Formula & Space group & Case & Functional & Remark & Result \\
\hline
AlSc & Pm-3m & 0.2 at% Sc above stoichiometry & RPBE + transition-state theory with r²SCAN vibrations & the same calculation in r2SCAN missed its lab check on diffusion in compounds; a lower path may exist & -d ln D/d(1/k_BT) at 300 °C, D being the net-transport (not tracer) diffusivity of Sc 2.29 eV; log₁₀(D / cm² s⁻¹) for net Sc transport at 100 °C (non-tracer) -30.4; log₁₀(D / cm² s⁻¹) for net Sc transport at 300 °C (non-tracer) -19.9; log₁₀(D / cm² s⁻¹) for net Sc transport at 400 °C (non-tracer) -16.9 \\
ScSi & Cmcm & 0.2 at% Si above stoichiometry & PBEsol + transition-state theory with r²SCAN vibrations & the same calculation in r2SCAN missed its lab check on diffusion in compounds; a lower path may exist & diffusion activation energy Q of Sc in the c direction at 300 °C (net atomic transport, not tracer) 2.51 eV; log₁₀(D_c / cm² s⁻¹) for net Sc transport at 100 °C (non-tracer) -39.4; log₁₀(D_c / cm² s⁻¹) for net Sc transport at 300 °C (non-tracer) -27.6; log₁₀(D_c / cm² s⁻¹) for net Sc transport at 400 °C (non-tracer) -24.3 \\